Task: estimate the HISS result for a Ge dangling bond (backed by two Si and one Ge) with N in place of the Ge near the interface of SiO2 on relaxed Si0.5Ge0.5(001) (in the Si0.5Ge0.5, 0.5 Å away from interface 2) (remark: one site in one model; shallow levels aren't counted).
Answer: equilibrium charge state with EF = E_VBM of Si0.5Ge0.5 0.00 e and favored charge state under n-type-limit conditions, EF = EC of Si0.5Ge0.5 -1 e